amorphous InGaZnO4, Zn atom (neighbours O at 1.90, 1.91 and 2.03 Å; H at 1.80 Å; nearest metal Ga at 3.07 Å; 1.8 Å from the defect) at an O vacancy holding one H (charge +1; as H on metal; the missing O was bonded to 1 In, 1 Ga and 1 Zn; nearest metals Zn at 1.9 Å, Ga at 2.0 Å, In at 2.2 Å, Ga at 2.6 Å and Ga at 2.9 Å) by r2SCAN ΔSCF (remark: not checked against measurements; a learned potential made the glass; without the cell's charged background, about 0.2 eV higher per unit of positive charge) → zinc 2p core-level binding energy minus its mean value in the film without defects 0.24 eV